Computed values

Crystal & Symmetry & Case & Functional & Work function Φ [eV] \\
\hline
Ba$_2$Mg$_2$Ga (001) & C2/c & 11.2 Å thick layer & PBEsol & 2.82 \\